## theta-Ni2Si (P63/mmc), (10-13) surface, no spin
DFT (r2SCAN) results
WF: 4.79 eV
experiment: Ni2Si (Pnma): work function 4.9 eV

## layered monoclinic germanium(IV) selenide
HSE06, with r²SCAN's spin-orbit correction results
calculated absorber energy bandgap (E_g) in the photodiode: 2.39 eV

## Nd-Ir-Ag compound Nd2IrAg (#11), wavelength: 350, thickness: 10
PBEsol, for the best-conducting or the mean polarisation results
remark: above a zero of ε1 at 1.57 eV that is too damped to count
lowest plasmon resonance energy (max-conductivity or avg. polarization): 12.00 eV

## baddeleyite-type niobium(V) oxynitride(11-1) surface
r²SCAN+rVV10 results
ionization potential: 6.56 eV

## Ta3SiC (Cmcm)
DFT (r2SCAN) results
⟨ε_2^inter⟩ (λ = 800–2500 nm): 39.0
average 700–1350 nm optical absorption per particle volume for a small spherical nanoparticle in water: 4.3 μm² per μm³
average 400–700 nm optical absorption per particle volume for a small spherical nanoparticle in water: 13.2 μm² per μm³

## LaTeF(10-11) surface (#194)
DFT (r2SCAN) results
E_surf: 0.58 J m-2

## PtSbTe (#198)
DFT (r2SCAN) results
hyperbolic bandwidth: 0.00 eV
CIELAB chroma: 1.7
CIE L*: 77
a*: -1
b* value: -1
smallest eigenvalue of the plasma frequency tensor: 3.97 eV

## Zr2Nb2C3N (R-3m)
Meep, on r²SCAN results
extinction ratio of the wire grid at 365 nm: 20.8 dB
wire-grid polarizer transmittance at 365 nm: 70 %

## aluminum germanide (AlGe) (#58)
DFT (r2SCAN) results
formation energy: 0.04 eV per atom

## ordered Mg0.8Zn0.2Se (#160), temperature: 300, grain: 1, mass of: Se, mass: 127.6
Boltzmann equation in r²SCAN+rVV10, with Se's mass set to 127.6 results
coherence fraction κ_C/(κ_P + κ_C) at 300 K from r2SCAN BTE calculations with one element's mass modified: 1.08 %
four-phonon scattering fraction for heat-carrying modes at 300 K from the Boltzmann transport equation with r2SCAN and an altered atomic mass for one element: 14.3 %
mean free path above which phonons carry half of the heat at 300 K (Boltzmann transport equation, r²SCAN, altered mass for one element): 61.1 nm
lattice thermal conductivity along the a axis at 300 K from the Boltzmann transport equation in r2SCAN with the atomic mass of one element changed: 13.85 W/(m·K)
r2SCAN lattice thermal conductivity κ_lat in the b direction at 300 K from the Boltzmann transport equation with one element's mass altered: 13.85 W/(m·K)
lattice thermal conductivity along the c axis at 300 K (BTE, r2SCAN, one element's mass modified): 11.34 W/(m·K)

## yttrium nickelate(301) surface (#62)
DFT (r2SCAN) results
E_surf: 1.59 J m-2

## Li2CaGeO4 (I-42m), (101) surface
DFT (r2SCAN) results
E_surf: 1.12 J m-2